DFT results

WC run on WHfO5 (Pmc21), substitutional P on the O site (site 1 of 5), 10% P substitution finished: net spin magnetic moment per cell = 1 Bohr magnetons, maximum site-projected spin moment = 0.402 Bohr magnetons
DFT (PBE) run on GaInO3 (P63/mmc), neutral F interstitial, 30-atom supercell (remark: doubtful) finished: net spin magnetic moment per cell = 0.997 Bohr magnetons, maximum site-projected spin moment = 0.210 Bohr magnetons
PBE+U run on ZnGeO3 ilmenite, substitutional Cr on the Ge site, 25% Cr substitution finished: net spin magnetic moment per cell = 2 Bohr magnetons, maximum site-projected spin moment = 2.049 Bohr magnetons
DFT (PBEsol) run on Sn2SiGe3 (P3m1), neutral Sn monovacancy (site 1 of 4), 36-atom supercell (remark: doubtful) finished: net spin magnetic moment per cell = 0.201 Bohr magnetons, maximum site-projected spin moment = 0.012 Bohr magnetons
PBE+D3 run on Hg3S2Se (C2), Bi substituting for S, 1 in 8 (remark: doubtful: the moment doesn't fit the electron count, so bands are partly filled on this k-mesh) finished: net spin magnetic moment per cell = 0.661 Bohr magnetons, maximum site-projected spin moment = 0.269 Bohr magnetons
DFT (PBE) run on Zn3Mg4O7 (C2/m), neutral Zn monovacancy (site 2 of 2), 56-atom supercell (remark: doubtful: the moment doesn't fit the electron count, so bands are partly filled on this k-mesh) finished: net spin magnetic moment per cell = 0.665 Bohr magnetons, maximum site-projected spin moment = 0.111 Bohr magnetons
PBE+D3(BJ) run on Mo2WS6 (Cm), substitutional Bi on the Mo site (site 2 of 2), sublattice concentration 1/6 (remark: doubtful: the moment doesn't fit the electron count, so bands are partly filled on this k-mesh) finished: net spin magnetic moment per cell = 0.521 Bohr magnetons, maximum site-projected spin moment = 0.057 Bohr magnetons
r2SCAN meta-GGA run on Zn2CdO3 (Cm), substitutional Mn on the Zn site (site 4 of 4), 8.33% Mn substitution finished: net spin magnetic moment per cell = 4.926 Bohr magnetons, maximum site-projected spin moment = 4.351 Bohr magnetons
DFT (PBEsol) run on cotunnite-type CaH2, neutral H interstitial, 24-atom supercell finished: net spin magnetic moment per cell = 1 Bohr magnetons, maximum site-projected spin moment = 0.051 Bohr magnetons
DFT (PBE) run on ordered Sn0.25Si0.75C (P3m1), substitutional Sc on the Sn site, +1.5% biaxial strain in the (0001) plane (indexed on the ordered cell), 1 in 4 (remark: doubtful: the moment doesn't fit the electron count, so bands are partly filled on this k-mesh) finished: net spin magnetic moment per cell = 0.744 Bohr magnetons, maximum site-projected spin moment = 0.069 Bohr magnetons
MS2 run on WZ AlAs, neutral Al antisite on the As site, 36-atom supercell finished: net spin magnetic moment per cell = 2 Bohr magnetons, maximum site-projected spin moment = 0.200 Bohr magnetons
PW91 run on Al5GaP6 (C222), neutral Al antisite on the P site (next to 3 Al and 1 Ga), 24-atom supercell (remark: doubtful: the moment doesn't fit the electron count, so bands are partly filled on this k-mesh) finished: net spin magnetic moment per cell = 0.580 Bohr magnetons, maximum site-projected spin moment = 0.062 Bohr magnetons